Formula & Symmetry & Theory & Result \\
\hline
monoclinic Sr$_3$Zn$_2$Sb$_4$ & C2/m & r2SCAN+rVV10 & formation energy per atom -0.86 eV atom⁻¹ \\
monoclinic TiWO$_4$ & P2/m & r2SCAN+U & calculated band gap 0.80 eV \\
orthorhombic LuRhGe & Pnma & r2SCAN+rVV10 & bulk modulus B 144 GPa \\
monoclinic Hf$_2$Ti$_3$Ge$_4$ & P2$_1$/c & r2SCAN+rVV10 & calculated band gap 0.00 eV \\
hexagonal ZrFe$_5$Si$_3$ & P6$_3$/m & r²SCAN & shear modulus μ 68 GPa; E 178 GPa \\
rhombohedral CdAlAsTe & R3m & r²SCAN & formation energy per atom -0.47 eV atom⁻¹ \\
orthorhombic LuCoC$_2$ & Amm2 & r2SCAN+rVV10 & mass per unit volume 9.59 g/cc; energy above the convex hull of competing phases -56 meV per atom; cohesive energy of the solid 6.65 eV atom⁻¹; DOS at E$_F$ 0.38 per eV per atom \\
orthorhombic Ca$_3$PdBi$_2$ & Pnma & r²SCAN & magnetization M 0.00 μ_B/atom \\